Calculated properties

Compound & Space group & System & Method & Remark & Result \\
\hline
Co1 Ni1 Pd1 Pt1 & Pmmm, no. 47 & - & GGA-PBEsol & - & volume per atom 12.8 Å³/atom \\
Cd1 Hf1 O3 & Cm, no. 8 & - & DFT-LDA & doubtful: it includes the strain energy of another functional's geometry & formation energy from the elements -2.72 eV/atom \\
O12 Sr4 Ti3 Zr1 & Pmmm, no. 47 & at 2 GPa & GGA-PBEsol & - & maximum first-shell bond length around titanium 1.981 Å; volume change -1.091 % \\
HfTiTe4 & P-3m1 & - & SevenNet-l3i5 (machine-learned potential) & doubtful: it includes the strain energy of another functional's geometry & formation energy from the elements -0.76 eV/atom \\
C3 Hf2 Ta1 & P$\bar{3}$m1, no. 164 & - & GGA-PBEsol & - & formation energy from the elements -0.95 eV/atom \\
Mo1 Re1 Se4 & P$\bar{6}$m2, no. 187 & - & rVV10 & - & DOS at the Fermi level 0.559 states/eV per atom; spin polarization near E$_F$ 29.37 %; largest local spin magnetic moment μ$_{spin}$ 0.536 μB \\
TiRu3O8 & Immm & +1.6% biaxial strain in the (001) plane, other dimensions held & GGA-PBE & - & mean density of states in a window of roughly ±0.4 eV centred on E$_F$ 0.676 states/eV per atom; strain energy 9.206 meV atom⁻¹; direction-averaged in-plane stress σ$_{ip}$ (positive for tension) 8.644 GPa \\
Cr2 Hf1 N4 Zr1 & Cmmm, no. 65 & - & GGA-PBE & - & maximum first-shell bond length around zirconium 2.233 Å \\